First-principles data

## K3Cd2PtO6 (C2/m)
r2SCAN results
magnitude of m$_{s}$(Pt) with SOC: 0.21 μB
net spin moment with SOC: 0.69 μB per formula unit

## GaPu3S6 (Cmc21)
r2SCAN results
magnitude of m$_{s}$(Pu) with SOC: 4.54 μB
net spin moment with SOC: 14.54 μB per formula unit

## HgCoS$_{4}$C$_{4}$N$_{4}$ (I$\bar{4}$)
r2SCAN results
magnitude of m$_{s}$(Co) with SOC: 2.40 μB
net spin moment with SOC: 3.00 μB per formula unit

## PbCoSe$_{2}$O$_{8}$ (C2/m)
r²SCAN+U results
magnitude of m$_{s}$(Co) with SOC: 2.60 μB

## KLiSbCl6 (P-31c)
r²SCAN+rVV10 results
magnitude of m$_{s}$(Sb) with SOC: 0.19 μB
net spin moment with SOC: 1.00 μB per formula unit

## Ni$_{6}$CoSb (P4/mmm)
r2SCAN results
magnitude of m$_{s}$(Co) with SOC: 2.10 μB

## OsRuBa$_{2}$O$_{6}$ (R$\bar{3}$m)
r2SCAN results
magnitude of m$_{s}$(Ru) with SOC: 0.15 μB
magnitude of m$_{s}$(Os) with SOC: 0.82 μB

## CoHf$_{2}$P$_{2}$ (P6$_{3}$/mmc)
r2SCAN results
magnitude of m$_{s}$(Co) with SOC: 0.69 μB

## PuS$_{2}$O$_{9}$ (P$\bar{1}$)
r2SCAN results
magnitude of m$_{s}$(Pu) with SOC: 1.47 μB

## AgPuS$_{2}$O$_{8}$ (C2/m)
r²SCAN+U results
magnitude of m$_{s}$(Pu) with SOC: 4.36 μB
net spin moment with SOC: 4.87 μB per formula unit

## CoLaSb (Cmcm)
r2SCAN results
magnitude of m$_{s}$(Co) with SOC: 1.57 μB

## Li2BaNpF8 (C2)
r²SCAN+U results
magnitude of m$_{s}$(Np) with SOC: 2.49 μB
net spin moment with SOC: 2.87 μB per formula unit

## NpAuI$_{5}$ (C2/c)
r²SCAN+rVV10 results
magnitude of m$_{s}$(Np) with SOC: 3.01 μB

## HfFeRbTe$_{3}$ (P$\bar{1}$)
r²SCAN+rVV10 results
magnitude of m$_{s}$(Fe) with SOC: 2.94 μB
magnitude of m$_{s}$(Hf) with SOC: 0.15 μB

## Al$_{2}$CuIr$_{2}$MnV$_{2}$ (P$\bar{4}$m2)
r2SCAN results
magnitude of m$_{s}$(Mn) with SOC: 3.22 μB

## Cu2UP2 (P-3m1, No. 164)
r2SCAN results
magnitude of m$_{s}$(U) with SOC: 1.84 μB

## Pt$_{3}$FeLa$_{2}$As$_{4}$ (P$\bar{4}$m2)
r2SCAN results
magnitude of m$_{s}$(Fe) with SOC: 2.76 μB

## Pb$_{2}$MgEu (P4/mmm)
r2SCAN results
magnitude of m$_{s}$(Eu) with SOC: 6.86 μB

## CuPtPd$_{14}$ (Amm2)
r2SCAN results
magnitude of m$_{s}$(Pt) with SOC: 0.36 μB
net spin moment with SOC: 5.08 μB per formula unit

## NpCdTlCl$_{6}$ (P$\bar{3}$1c)
r²SCAN+rVV10 results
magnitude of m$_{s}$(Np) with SOC: 3.56 μB
net spin moment with SOC: 3.88 μB per formula unit

## NiFr$_{2}$O$_{2}$ (I4/mmm)
r²SCAN+U+rVV10 results
magnitude of m$_{s}$(Ni) with SOC: 1.33 μB
magnitude of m$_{s}$(O) with SOC: 0.27 μB

## W$_{3}$PuK$_{2}$O$_{12}$ (R$\bar{3}$m)
r2SCAN results
magnitude of m$_{s}$(Pu) with SOC: 3.31 μB

## FeZr$_{6}$Te$_{2}$ (P$\bar{6}$2m)
r2SCAN results
magnitude of m$_{s}$(Fe) with SOC: 1.83 μB
net spin moment with SOC: 1.71 μB per formula unit

## PtRhCo (I4mm)
r2SCAN results
magnitude of m$_{s}$(Co) with SOC: 2.28 μB
magnitude of m$_{s}$(Rh) with SOC: 0.92 μB
magnitude of m$_{s}$(Pt) with SOC: 0.37 μB
net spin moment with SOC: 3.44 μB per formula unit